Computed values

Formula & System & Functional & Remark & Result \\
\hline
reaction H$_{2}$O + SiH(OH)(SiH$_{3}$)(SnH$_{3}$) → Si(OH)$_{2}$(SiH$_{3}$)(SnH$_{3}$) + H$_{2}$ in aqueous solution & undissociated molecules at 1 mol/L in pure water, no explicit solvent & ωB97M-V/SMD//B3LYP-D4 & checked against only a few measurements & free energy of reaction ΔG$_{r}$ (T = 25 °C) -74.1 kJ/mol; Δ$_{r}$E (electronic) -61.2 kJ/mol \\
aqueous reaction Si(CH3)2(OCH3)(CH2OC(O)(C(CH3)(=CH2))) + H2O → Si(OH)(CH3)2(CH2OC(O)(C(CH3)(=CH2))) + CH3OH & undissociated molecules at 1 mol/L in pure water, no explicit solvent & PBE0-D3(BJ)/SMD//B3LYP-D4 & checked against only a few measurements & free energy of reaction ΔG$_{r}$ (T = 25 °C) -10.8 kJ/mol \\
reaction HF + Si(OH)$_{2}$(OSiH$_{3}$)(CH$_{2}$CH$_{2}$CF$_{3}$) → SiH$_{3}$(OH) + SiF(OH)$_{2}$(CH$_{2}$CH$_{2}$CF$_{3}$) in aqueous solution & undissociated molecules at 1 mol/L in pure water, no explicit solvent & DLPNO-CCSD(T)/CBS//B3LYP-D4 plus ωB97M-V/SMD solvation & checked against only a few measurements; the continuum hydrates HF too weakly & free energy of reaction ΔG$_{r}$ (T = 25 °C) -28.4 kJ/mol \\
the aqueous reaction H2O2 + Zn(OH)(OSn(OH)3)(H2O)2 → Sn(OH)3(OOH) + Zn(OH)2(H2O)2 & undissociated molecules at 1 mol/L in pure water, no explicit solvent & ωB97M-V/SMD//B3LYP-D4 & checked against only a few measurements & free energy of reaction ΔG$_{r}$ (T = 25 °C) 18.9 kJ/mol; Δ$_{r}$E (electronic) 50.9 kJ/mol \\
SiF(NH$_{2}$)$_{2}$(N(SiH$_{3}$)$_{2}$) + H$_{2}$O → SiF(OH)(NH$_{2}$)$_{2}$ + SiH$_{3}$(NHSiH$_{3}$) (in water) & undissociated molecules at 1 mol/L in pure water, no explicit solvent & DLPNO-CCSD(T)/CBS//B3LYP-D4 plus ωB97M-V/SMD solvation & checked against only a few measurements & free energy of reaction ΔG$_{r}$ (T = 25 °C) -40.5 kJ/mol \\
the aqueous reaction HCl + Sn(OH)3(OSi(OH)3) → Si(OH)4 + SnCl(OH)3 & undissociated molecules at 1 mol/L in pure water, no explicit solvent & ωB97M-V/C-PCM//B3LYP-D4 & checked against only a few measurements & free energy of reaction ΔG$_{r}$ (T = 25 °C) -55.4 kJ/mol \\
H$_{2}$O + V(O)(OH)$_{2}$(OV(O)(OH)$_{2}$) → 2 V(O)(OH)$_{3}$ (aqueous) & undissociated molecules at 1 mol/L in pure water, no explicit solvent & ωB97M-V/C-PCM//B3LYP-D4 & checked against only a few measurements & free energy of reaction ΔG$_{r}$ (T = 25 °C) 2.6 kJ/mol \\
the aqueous reaction HF + SiF3(OSiF3) → SiF4 + SiF3(OH) & undissociated molecules at 1 mol/L in pure water, no explicit solvent & ωB97M-V/SMD//B3LYP-D4 & checked against only a few measurements; the continuum hydrates HF too weakly & free energy of reaction ΔG$_{r}$ (T = 25 °C) -27.0 kJ/mol; Δ$_{r}$E (electronic) -19.3 kJ/mol \\